DFT results

LAK with a full core hole on r2SCAN geometries run on amorphous-phase InGaZnO4, O atom (neighbours Ga at 1.86 Å (which has 4 O), Ga at 1.92 Å (5 O), Zn at 2.20 Å (5 O), In at 2.22 Å (6 O)), defect-free, quenched sample 3, 1 eV broadening, energy scale calibrated to ZnO's measured peak (remark: such values missed their lab check; a learned potential made the glass) finished: leading-edge position of the O K-edge XAS at σ_abs = 0.25 Mb = 532.91 eV, E_centroid (O K-edge XAS, 528–548 eV) = 538.49 eV, E_peak (O K-edge XAS, peak 1 of 3) = 534.8 eV, O K-edge absorption peak energy (2nd of 3 peaks) = 538.2 eV, O K-edge absorption peak energy (3rd of 3 peaks) = 542.8 eV